## (010)-oriented Ba2ZnSi2O7 surface [No. 15], terminated by 2 Ba over 2 O, from the bulk band edges
HSE06 results
E_vac − E_CBM: -1.18 eV